Computed values

r2SCAN meta-GGA gives ThNiSi in P63/mmc a bandwidth of hyperbolic dispersion of 0.00 eV, a metric chroma (C*) of 4, a L* of 75, a red–green coordinate a* of 3, a CIELAB yellow-blue coordinate b* of -3 and a minimum plasma energy over polarizations of 1.95 eV. r2SCAN+rVV10 predicts that RbInBr2 in P4/nmm has a density of 4.08 g/cc and a cohesive energy (E_coh) of 2.94 eV per atom. r2SCAN+rVV10 predicts that K2PtBr4 in P4/mmm, no. 123 has a m*_DOS,e of 1.00 m0, a m*_e along the lightest axis of 0.49 m0, an effective electron mass m_n* in the direction of largest mass of 4.71 m0, a CB to CB+1 separation ΔE at the CBM k-point of 4.09 eV, a hole DOS mass of 6.84 m0 and a minimum eigenvalue of the hole effective-mass tensor of 1.98 m0. r2SCAN+rVV10 predicts that LiLaSiS4 in I-4 has a magnetization M of 0.00 μB/atom.